Calculated properties

TASK run on N-decorated O vacancy near the interface of amorphous HfO2 on amorphous InGaZn4O7, distance from interface 1 into the amorphous InGaZn4O7: 6.7 Å (remark: one site in one model; the glass itself may hold the carrier; includes a wider rearrangement of the stack; the same calculation in HSE06 missed its lab check) finished: trap energy E_T − E_V for the +3/+2 transition, with respect to the a-InGaZn4O7 valence band = 0.50 eV, trap energy E_T − E_V for the +2/+1 transition, with respect to the a-InGaZn4O7 valence band = 0.72 eV, trap energy E_T − E_V for the +2/0 transition, with respect to the a-InGaZn4O7 valence band = 0.74 eV, trap energy E_T − E_V for the +1/-1 transition, with respect to the a-InGaZn4O7 valence band = 0.76 eV
TASK run on an O vacancy with 2 N in place of 2 O beside it near the interface of amorphous Al2O3 on amorphous InGaZn4O7, 0.1 Å into the amorphous Al2O3 from interface 1 (remark: one site in one model; a metastable level in HSE06; the defect moves or rebonds away from this site; includes a wider rearrangement of the stack; the same calculation in HSE06 missed its lab check) finished: trap energy E_T − E_V for the +3/+2 transition, with respect to the a-InGaZn4O7 valence band = 1.10 eV, trap energy E_T − E_V for the +2/+1 transition, with respect to the a-InGaZn4O7 valence band = 0.89 eV, trap energy E_T − E_V for the +1/0 transition, with respect to the a-InGaZn4O7 valence band = 0.65 eV